Calculated properties

the gas-phase reaction Rh2Cl2(CO)4 → Rh2Cl2(CO)3 + CO / a collision-limit estimate on r2SCAN-D4//PBE0-D3(BJ) with Lindemann falloff (remark: not checked against measurements) / log10 of the upper-bound rate coefficient in s⁻¹ (300 °C, 100 Pa N2 buffer gas) -2.7
α-cristobalite SiO2(101) surface with 4.9 single silanol groups per nm², band of the symmetric C-H stretch of CH3 bonded to O (3 modes per cell) at the reacting site after the step O-H* + Hf(OMe)4 → O-Hf(OMe)3* + MeOH, 1.6 nm² cell / GGA-PBEsol (remark: such values missed their lab check in r2SCAN+rVV10; the product may have lower forms) / harmonic band position averaged over modes with intensities as weights 2913 cm-1
reaction Rh(acac)(cod)* → Rh(CH3C(O)CHC(CH2)O)(cod)* + H* on Rh(111) precovered with 0.6 acac per nm², 1.57 nm² cell, acac: acetylacetonate, cod: 1,5-cyclooctadiene / harmonic transition-state theory on RPBE//rev-vdW-DF2 (remark: any barrier to entering the layer is left out; may be too fast, as any rise to the separated fragments isn't counted) / base-10 logarithm of the reaction probability per incident gas molecule at 300 °C, if not blocked by the layer -16.8
aqueous oxidation of the Si-Si bond of Si(OSiH3)(SiH3)2-SiH3 (a cluster model of silicon under its native oxide) by HO2⁻, 3 further explicit waters, etchant at 1 mol/L, multistep oxidation / PBE0-D3(BJ)/SMD//B3LYP-D4 (remark: this method missed its lab check; rough, as its top isn't a saddle) / activation free energy at 25 °C (largest rise from the reactants or any earlier minimum) 27.0 kJ mol⁻¹ / per-bond log10 TST rate (rate in s⁻¹) for 1 M etchant at T = 25 °C 8.1
SnCl4 on a free-standing MoS2 monolayer, coverage 0.72 per nm², intact / ωB97M-V//r2SCAN+rVV10 (remark: not checked against measurements) / adsorption energy E_ads (negative = exothermic) -0.52 eV
perovskite SrTiO3:Cd (1 Cd_Sr per 8 f.u.), stress-free, space group C2 / r2SCAN+rVV10 (remark: not checked against measurements) / CN_eff(Cd) 7.8 / maximum displacement d_max of Cd from its ideal site 0.07 angstrom / average length of the bonds to titanium 1.953 angstrom / shortest nearest-neighbour bond length at Ti sites 1.889 angstrom / CN_eff(Ti) 5.9 / maximum displacement d_max of Ti from its ideal site 0.08 angstrom
amorphous oxide of Ga and Zn in the atomic ratio 2:1, O vacancy holding one H (charge 0; with one electron trapped on metals) / HSE06 on r2SCAN geometries (remark: not checked against measurements; a learned potential made the glass; such forms are almost never the stable ones; some sites may ionize in a larger cell) / standard deviation σ of the entire electron paramagnetic resonance spectrum due to indium, gallium and hydrogen hyperfine splittings, mean of 14 sites 91.6 mT / smallest overall electron spin resonance rms line width due to In, Ga and H hyperfine structure among 14 sites 46.2 mT / second-moment width √M2 of the whole EPR spectrum from In, Ga and H hyperfine couplings (highest of 14 sites) 154.8 mT / 1σ variation in the total rms hyperfine broadening of the ESR spectrum by In, Ga and H nuclei over 14 sites 34.6 mT
fragmentation of gaseous LaH2(NH2) into LaH2 and NH2⁻ upon electron capture / r2SCAN-D4//ωB97X-D3(BJ) (remark: not checked against measurements) / thermochemical threshold Eth(0 K) 3.44 eV